## SnZnCu2SeTe3(010) surface (Cm), film 4.2 angstroms in thickness
r2SCAN results
electron affinity (EA): 4.46 eV

## AuFr5Br4(100) surface (I4/mmm), film 5.2 angstroms in thickness
HISS results
theoretical VBM–CBM gap: 3.43 eV

## Sb2Se3 (C2/m)
PET-OMat-S+D3(BJ) (machine-learned potential) results
G_VRH: 20.07 GPa
modulus of elasticity (Hill average): 51.70 GPa
Poisson's ratio νH in the Hill approximation: 0.288

## VNbZrCaO8 (I-4m2)
SevenNet-l3i5 (machine-learned potential) results
bulk modulus B: 127 GPa

## ordered Ga0.5Al0.5Bi (R3m), Sb_Bi (next to 3 Al and 1 Ga), substituted fraction x = 1/14
LDA results
remark: doubtful: the k-mesh, or the interpolation on it, may be too coarse
average DOS within approximately ±0.4 eV of the Fermi level: 0.116 states/eV per atom

## NbCuO3(010) surface (P-1), film 18.0 angstroms in thickness
BEEF-vdW results
remark: doubtful: it includes the strain energy of another functional's geometry
surface formation energy: 0.56 J m⁻²

## Sn2SeSO10 (C2)
HSE06 results
average volume per atom: 13.9 A^3/atom

## In6GaAlN8 (Pm), neutral N vacancy (site 6 of 8), 32-atom cell, from the pure elements
PET-OMat-S (machine-learned potential) results
energy of formation: 0.99 eV